Computed values

BaGa4O7 (Pmn2_1, orthorhombic), no spin by r2SCAN+U → density 5.13 g/cm³
Sc3O5 (P2_1/c, monoclinic) by r2SCAN → density 3.53 g/cm³, energy above competing phases 108 meV/atom, cohesive energy 6.80 eV/atom
Mn5Al2Si3 (Cmmm, orthorhombic) by r2SCAN → density 5.43 g/cm³, energy above competing phases 62 meV/atom, cohesive energy 4.02 eV/atom, states at Fermi level 0.53 per eV per atom
MgPdV2O6 (P1, triclinic) by r2SCAN → density 5.08 g/cm³, energy above competing phases 176 meV/atom, cohesive energy 5.45 eV/atom
CeNb2Sb4 (P2_1/m, monoclinic) by r2SCAN+rVV10 → density 7.69 g/cm³, energy above competing phases 131 meV/atom, cohesive energy 4.66 eV/atom, states at Fermi level 0.61 per eV per atom
NdCu2O4 (C2/c, monoclinic) by r2SCANh → density 6.90 g/cm³
LaCuZrN2 (P3m1, trigonal) by r2SCAN → density 5.88 g/cm³, energy above competing phases 414 meV/atom, cohesive energy 5.61 eV/atom
Rb2CuVO4 (F-43m) by r2SCAN → density 3.89 g/cm³, energy above competing phases 173 meV/atom, cohesive energy 4.60 eV/atom
Li2BiIO5 (P-1, triclinic) by r2SCAN → density 5.90 g/cm³, energy above competing phases 70 meV/atom
LaVAl2 (C2/m, monoclinic) by r2SCAN → density 4.86 g/cm³, energy above competing phases 120 meV/atom, cohesive energy 4.27 eV/atom, states at Fermi level 0.56 per eV per atom
Zn6In3GaAl2S15 (P31m, trigonal) by optB86b-vdW → density 4.03 g/cm³, energy above competing phases 68 meV/atom
spinel CuIn5S8 by r2SCAN+rVV10 → density 4.87 g/cm³, energy above competing phases -15 meV/atom, cohesive energy 3.75 eV/atom; vs experiment: Cu0.5In2.5S4 (alloy, spinel, Fd-3m): density = 4.85 g/cm³ (X-ray density)
TiRu2P3 (Pmn2_1, orthorhombic) by r2SCAN+rVV10 → density 6.66 g/cm³, energy above competing phases 139 meV/atom, cohesive energy 5.60 eV/atom, states at Fermi level 0.52 per eV per atom
HgIn2SnAs4 (I-42m, tetragonal) by r2SCAN+rVV10 → density 6.27 g/cm³, energy above competing phases 12 meV/atom, cohesive energy 2.91 eV/atom, states at Fermi level 0.00 per eV per atom
monocalcium aluminate (P2_1/m, monoclinic) by r2SCAN → density 3.64 g/cm³, energy above competing phases -13 meV/atom, cohesive energy 6.27 eV/atom; vs experiment: CaAl2O4 (krotite, P21/c): density = 2.94 g/cm³
Pt3InAs5 (P2_1/c, monoclinic) by r2SCAN+rVV10 → density 10.59 g/cm³, energy above competing phases 93 meV/atom, cohesive energy 4.54 eV/atom, states at Fermi level 0.10 per eV per atom